rhombohedral Lu₄Al₃GaO₁₂ (lutetium aluminum gallium oxide) (R3, rhombohedral); GGA-PBE; ΔH_f: -3.07 eV per atom
C54 TiGe2 (Fddd); PET-OMat-S (machine-learned potential); ΔH_f: -0.43 eV per atom
rhombohedral PbSb₂Te₄ (R3̄m, rhombohedral), free-standing 2D crystal, 1 layer; LDA; ΔH_f: -0.14 eV per atom
rhombohedral V₂MnCoSb₂ (vanadium manganese cobalt antimonide) (R3m, rhombohedral); LDA (remark: doubtful: it includes the strain energy of another functional's geometry); ΔH_f: -0.13 eV per atom